Calculated properties

crystal & space group & theory & remark & result \\
\hline
tetragonal Pd5PbGe & P4/mmm & HSEsol & without LO-TO splitting & ω_max(Γ) 249 cm-1 \\
rhombohedral KAg3S2 & R-3m & r2SCAN & - & theoretical density 5.089 g cm⁻³; mean nearest-neighbour distance 2.718 Å; length of lattice vector a 4.345 Å; lattice constant c 25.55 Å; average distance from the Ag site to its first coordination shell 2.755 Å \\